LaPdGe3 [I4mm] by r2SCAN → energy of formation -0.71 eV/atom
Ta3CAs [Cmcm], (130) surface by r2SCAN → work function 3.99 eV